GGA-PBEsol run on AuAsO2 [P21/m], +0.8% biaxial strain in the (001) plane finished: d_max from Au to its first coordination shell = 2.058 angstrom, out-of-plane strain normal to (001) = -0.888 %
r²SCAN run on eta-AuSn4 [Ccce], +3% uniaxial strain along [100] finished: d_max from Au to its first coordination shell = 2.913 angstrom, mean ε_trans = -1.051 %
r²SCAN run on Cu3Au2Sn [C2/m] finished: d_max from Au to its first coordination shell = 3.126 angstrom
GGA-PBEsol run on AuSb2Sn [No. 65] finished: d_max from Au to its first coordination shell = 2.941 angstrom